DFT results

* bare amorphous HfO2 surface, reaction [C2H6N]* + Ru(EtCp)2 → EtCp* + [C2H6N]Ru(EtCp) (Ru(EtCp)2 = bis(ethylcyclopentadienyl)ruthenium) at a full inhibitor layer of (dimethylamino)trimethylsilane (bound by SiMe3(NMe2) → SiC3H9* + C2H6N*; 0.8 per nm²), lateral cell area 1.19 nm², under 10 Pa of gas: transition-state theory on HSE06-D3(BJ)//r2SCAN+rVV10 (remark: not checked against measurements; an unconfirmed saddle; one patch of a glass that a learned potential made; with estimated vibrations) Arrhenius activation energy of the reaction from the adsorbed state (250 °C) 3.93 eV, log10 of the rate constant of the reaction from the adsorbed state in s⁻¹ (250 °C) -24.0, log10 of the reaction probability per collision (250 °C) -30.4
* pristine Ru(0001), reaction [C2H3O2]* + CoCp(CO)2 → [C2H3O2]Co(C5H5)(CO)* + CO (CoCp(CO)2 = dicarbonyl(cyclopentadienyl)cobalt) at a full inhibitor layer of acetic acid (bound by AcOH → C2H3O2* + ½ H2; 7.6 per nm²), lateral cell area: 1.57 nm²: rev-vdW-DF2//r2SCAN+rVV10 (remark: not checked against measurements; its electronic state is in doubt) transition-state energy (relative to the separated reactants) 2.02 eV, activation barrier (from the adsorbed state) 2.40 eV
* pristine W(110), bis(ethylbenzene)molybdenum adsorbed on a full inhibitor layer of butanethiol (bound by BuSH → C4H9S* + ½ H2; 6.1 per nm²), lateral cell area 1.48 nm², under 10 Pa of gas: transition-state theory on rev-vdW-DF2//r2SCAN+rVV10 (remark: not checked against measurements; a structure isn't fully relaxed; with estimated vibrations) log10 of the equilibrium fractional coverage by the intact molecule, ignoring reactions (250 °C) -10.7
* bare TiN(100) slab, tricarbonyl(trimethylenemethane)ruthenium adsorbed on a full inhibitor layer of p-toluidine (bound by toluidine → C7H8N* + ½ H2; 5.6 per nm²), lateral cell area 1.78 nm², under 10 Pa of gas: transition-state theory on r2SCAN+rVV10 (remark: not checked against measurements; its electronic state is in doubt; with estimated vibrations) log10 of the equilibrium fractional coverage by the intact molecule, ignoring reactions (250 °C) -10.9